{"compound": "triclinic C16H13BrN2O4S", "space_group": "P-1, no. 2", "method": "r2SCAN+rVV10", "average Bader charge of C [e]": 0.36, "average Bader charge of H [e]": 0.11, "average Bader charge of O [e]": -1.19, "average Bader charge of N [e]": -1.31, "average Bader charge of S [e]": 0.33, "average Bader charge of Br [e]": -0.08}
{"compound": "monoclinic Li2Tl2USe4", "space_group": "C2/m, no. 12", "method": "r2SCAN+rVV10", "average Bader charge of Li [e]": 0.87, "average Bader charge of Tl [e]": 0.56, "average Bader charge of U [e]": 1.97, "average Bader charge of Se [e]": -1.21}